DFT results

According to r2SCAN+rVV10, the band of the Si-Si stretch of SiH bonded to Ge and two Si (mixed with the motion of the slab's own bonds; one mode per cell) at the reacting site after the step SiH2* → SiH* + H* (bridging neighbouring atoms of two dimers in one row (Si and Ge)) on otherwise bare Si(001)-2×1 (supercell cross-section 2.4 nm²) (remark: the product may have lower forms) has a share of the named motion in the band of 47 %.
According to PBEsol on HSE06 geometries, the Nb_Hf–S_O center in monoclinic HfO2 (charge 0, spin 1/2, on the O site with 3 Hf at a mean 2.08 Å, about C1 symmetry, nucleus: Nb with 6 O at 2.09 to 2.23 Å and 1 S at 2.31 Å, part of the defect and with the most spin) (remark: not checked against measurements) has a quadrupole coupling eQVzz/h of ⁹³Nb of 82.7 MHz.
At the TASK level, interstitial H near the interface of GeO2 on Ge(111) (2.2 Å into the amorphous GeO2 from interface 1, bonded to 1 O at charge +1, bonded to 1 O at charge -1) (remark: one site in one model; includes a wider rearrangement of the stack; the H stays a proton, with its electrons on the stack's own atoms; the same calculation in HSE06 missed its lab check) shows a transition level above valence band of Ge (+1/-1) of 0.55 eV.
According to r2SCAN ΔSCF, the Si_Zr–V_O center in monoclinic ZrO2 in P21/c, monoclinic (charge 0, on the O site with 3 Zr at 2.05 to 2.16 Å, atom: O with 1 Si at 1.69 Å and 2 Zr at 2.14 to 2.22 Å, 1.7 Å from the defect) (remark: such values missed their lab check) has a core-level O 1s binding-energy shift (relative to the same site in the perfect crystal) of 0.54 eV, a core-level O 1s binding-energy shift (relative to the mean over O's sites in the perfect crystal) of 0.31 eV, an initial-state part of the O 1s shift (relative to the same site in the perfect crystal) of 0.30 eV and a final-state (screening) part of the O 1s shift (relative to the same site in the perfect crystal) of 0.24 eV.
According to HSE06, a Si dangling bond (backed by three Si) with added OH near the interface of HfSiO4 on Si(001) (0.7 Å into the Si from interface 1, the upper (001) face of Si against HfSiO4) (remark: one site in one model; shallow levels aren't counted; a lower structure may be missing; its depth differs with its charge) has a stable charge across the gap of Si of 0.00 e.
According to harmonic transition-state theory on r2SCAN+rVV10//rev-vdW-DF2, the reaction Hf(CH3O)(MeCp)2(NH3)* → Hf(CH3O)(MeCp)2* + NH3* on Hf/N-terminated HfN(100) (remark: the same calculation in rev-vdW-DF2 missed its lab check on barriers) has a log10 of the forward rate constant in s⁻¹ (200 °C) of 0.2, a log10 of the forward rate constant in s⁻¹ (300 °C) of 2.4, a log10 of the forward rate constant in s⁻¹ (400 °C) of 3.9 and a log10 of the backward rate constant in s⁻¹ (300 °C, per site at unit coverages) of -4.2.
According to PBEsol on HSE06 geometries, a substitutional vanadium atom in diamond (C) (charge -1, spin 1, about Td symmetry, nucleus: C with 4 C at 1.54 to 1.56 Å, 2.95 Å from the atom with the most spin, mean of 12 alike) has an isotropic ¹³C hyperfine coupling a of 0.80 MHz, an axial ¹³C hyperfine coupling b (A∥ = a + 2b) of 0.68 MHz and a net spin on the atom (in its Voronoi cell) of 0.004 electrons.
According to HSE06-D3(BJ) on r2SCAN+rVV10 geometries, a bilayer of HfSSe (Se-Hf-S from the bottom) on GaSe in AbbA CbA stacking (sites lettered from the bottom, anions in capitals, strained to a common lattice) (remark: not checked against measurements) has an electrostatic potential step (vacuum above minus below) of 36.4 mV.